DFT results

crystal & symmetry & theory & remark & energy of mixing from AuCd and AuZn in the R-3m structure [meV/atom] \\
\hline
rhombohedral ordered AuZn$_{0.25}$Cd$_{0.75}$ & R$\bar{3}$m, #166 & WC & doubtful: it includes the strain energy of another functional's geometry & 19.08 \\